Calculated properties

rSCAN gives a neutral Al_i center in Ag2 Al3 Ni1 (P-6m2, hexagonal) (24-atom host supercell) a density of states within about 0.4 eV of the Fermi energy of 0.317 states/eV per atom.
r2SCAN meta-GGA predicts that a neutral Ti_Nb center (site 1 of 3) in Nb3 Ti4 (P2_1/m, monoclinic) (28-atom host supercell) has a density of states within about 0.4 eV of the Fermi energy of 1.422 states/eV per atom.